DFT-r2SCAN gives Cs2 Hf1 O3 (Cmcm, No. 63) an energy of the self-trapped hole level above the valence band maximum of 2.15 eV, a hole self-trapping energy of 0.75 eV and a STH level depth on oxygen of 2.15 eV.

r2SCAN+rVV10 predicts that indium(I) tetrafluoroborate (InBF4) (Pnma, No. 62) has an energy of the self-trapped hole level above the valence band maximum of 3.89 eV and a hole self-trapping energy of 1.837 eV.